Simulation summary

Task: estimate the LDA result for Gd-doped wurtzite AlN with Gd on 41.7% of cation sites (no applied stress, one SQS realization with cell contents Al$_{28}$Gd$_{20}$N$_{48}$, uniformly poled (one domain)) (remark: not checked against measurements).
Answer: e33 piezoelectric coefficient 2.05 C m⁻², e31 piezoelectric coefficient -0.75 C m⁻², e15 piezoelectric coefficient -0.46 C m⁻² and effective e$_{31}$ of a clamped film -1.99 C m⁻²

Q: What does transition-state theory with Eckart tunneling on PBE0-D3(BJ)//ωB97X-D3(BJ) give for the gas-phase silylation Al(CH3)3 + Si2H6 → Al(SiH3)(CH3)2 + SiH3CH3 (remark: not checked against measurements)?
A: The log10 of the bimolecular rate constant in cm³/(molecule·s) at 100 °C (high-pressure limit) is -30.7, the log10 of the bimolecular rate constant in cm³/(molecule·s) at 200 °C (high-pressure limit) is -27.3, the log10 of the bimolecular rate constant in cm³/(molecule·s) at 300 °C (high-pressure limit) is -25.1 and the log10 of the bimolecular rate constant in cm³/(molecule·s) at 400 °C (high-pressure limit) is -23.5.

Q: What does r2SCAN-D4/SMD//B3LYP-D4 with no outer waters give for the aqueous conversion of [Fe(NH3)(OH)(H2O)3]⁺ (trigonal bipyramidal, quintet) to [Fe(NH3)(OH)(H2O)2]⁺ (tetrahedral, quintet) (balanced by liquid water) (remark: not checked against measurements)?
A: The standard Gibbs energy change at 25 °C is 11.5 kJ/mol.

Task: estimate the HSE06 ΔSCF on r2SCAN+rVV10 geometries result for a C atom (in C4H10AlO; bonded to 3 H and Al) of the adsorbed product of the step N-H* + AlMe2(OiPr) → N-AlMe(OiPr)* + CH4 on NH$_{2}$/NH-terminated β-Si$_{3}$N$_{4}$(0001) with 6.0 NH$_{2}$ nm⁻² and 6.0 NH nm⁻² (adsorbed at a surface density of 0.67 × 10¹⁴ per cm²) (remark: not checked against measurements; the product may have lower forms).
Answer: C 1s core-level shift with respect to C bound to 3 H and Al in gaseous dimethylaluminum isopropoxide -2.15 eV

Q: What does r2SCAN+rVV10 give for initially bare (110)-oriented rutile SnO$_{2}$ after replacement of 7.0 × 10¹⁴ O atoms/cm² with 2 Cl per atom removed (cell area 1.29 nm²) (remark: a rebuilt layer, which a real surface needn't reach; sensitive to the slab's thickness)?
A: The valence band edge of the top half of the slab, referenced to the vacuum level is -7.17 eV and the E$_{CBM}$ − E$_{vac}$ for the slab's top half is -6.19 eV.

Q: What does PBEsol on HSE06 geometries give for the $\mathrm{C_{Si}}$–$\mathrm{Vac_{O}}$ pair in alpha-quartz SiO$_{2}$ (defect charge -1, electron spin 1/2, point symmetry ~C1)?
A: The sum of C atomic spin populations is 0.63 electrons, the sum of O atomic spin populations is 0.27 electrons and the sum of Si atomic spin populations is 0.10 electrons.

Q: What does r2SCAN with spin–orbit coupling + Boltzmann transport with a constant mean free path give for YRh$_{3}$Si$_{2}$ (yttrium rhodium silicide) (Imma, No. 74) (DFT-r2SCAN optimised structure, c$_{0}$ < a$_{0}$ < b$_{0}$) (remark: not checked against measurements)?
A: The three-axis average of the transverse orbital MR at a field-mean free path product of 100 T nm is 2.1 %, the three-axis average of the transverse orbital MR at a field-mean free path product of 1000 T nm is 69 %, the longitudinal orbital magnetoresistance Δρ/ρ at Bℓ = 100 T nm, averaged over three axes is 0.78 % and the longitudinal orbital magnetoresistance Δρ/ρ at Bℓ = 1000 T nm, averaged over three axes is 14 %.

Q: What does HSE06 give for Zn substituting for Al near the a-Al$_{2}$O$_{3}$/a-InGaZnO$_{4}$ interface (1.6 Å into the amorphous Al2O3 from interface 1, at a site bonded to 4 O, Fermi level at the VBM of amorphous InGaZnO4, against hcp Zn and fcc Al) (remark: one site in one model; not converged with the cell's size; a hybrid's energy for a metal is a doubtful reference; not checked against measurements)?
A: The ΔE$_{f}$, charge state -1 is 6.02 eV.

Task: estimate the HSE06 on r2SCAN+rVV10 geometries result for HfO$_{2}$ (Pca2₁) doped with Ti at 6.25% of the cation sublattice (lattice-matched to the polar phase's (001) plane under -3% biaxial strain, own minimum-energy orientation, cation disorder from a single Hf$_{30}$Ti$_{2}$O$_{64}$ SQS) (remark: not checked against measurements).
Answer: energy relative to the polar orthorhombic Pca2_1 film -74.1 meV per formula unit

Q: What does PBEsol give for GaN (gallium nitride) (P6$_{3}$mc, No. 186) (wurtzite, uniaxial compression along [0001], all other stress components relaxed)?
A: The true stress in compression at 12% strain is 30.9 GPa, the true stress in compression at 12.8% strain is 30.9 GPa, the true stress in compression at 14% strain is 30.7 GPa and the true stress in compression at 16% strain is 25.5 GPa.

Task: estimate the harmonic transition-state theory on rev-vdW-DF2 result for the loss of one H atom from adsorbed NH$_{3}$ to the Rh(111) surface, leaving NH$_{2}$* and H*, at a NH precoverage of 6.0 per nm² (A = 1.01 nm²) (remark: this method missed its lab check on clean surfaces' barriers).
Answer: log10 of the rate constant of the forward reaction in s⁻¹ at 200 °C 1.9, log10 of the rate constant of the forward reaction in s⁻¹ at 300 °C 3.8, log10 of the rate constant of the forward reaction in s⁻¹ at 400 °C 5.1, log10 of the reverse reaction rate per site in s⁻¹ at unit coverages and 300 °C 5.7 and log10 of the probability of reaction per impinging gas molecule at 300 °C, provided the layer does not block it -6.4

Task: estimate the transition-state theory with Eckart tunneling on r2SCAN-D4//ωB97X-D3(BJ) result for the gas-phase ligand-exchange reaction IrH(CO)$_{4}$ + SiH$_{2}$Cl$_{2}$ → IrCl(CO)$_{4}$ + SiH$_{3}$Cl (remark: not checked against measurements; part of the path wasn't followed, so the barrier may be higher).
Answer: log10 of the bimolecular rate constant in cm³/(molecule·s) at 100 °C (high-pressure limit) -39.6, log10 of the bimolecular rate constant in cm³/(molecule·s) at 200 °C (high-pressure limit) -34.3, log10 of the bimolecular rate constant in cm³/(molecule·s) at 300 °C (high-pressure limit) -30.7 and log10 of the bimolecular rate constant in cm³/(molecule·s) at 400 °C (high-pressure limit) -28.2